DFT results

Calculations on PbAl2O4 (lead aluminate) in Amm2 with GGA-PBE yield a formation energy per atom of -2.42 eV/atom. Calculations on Rb2AuSn in I-42m with GGA-PBE yield a formation energy per atom of -0.26 eV/atom. With r²SCAN+rVV10, we obtain for B8Se12S3I6 in P-6c2 a formation energy per atom of -0.16 eV/atom. Calculations on Cs3Li2Mn3Se6 in F222 with r2SCAN meta-GGA yield a formation energy per atom of -1.23 eV/atom.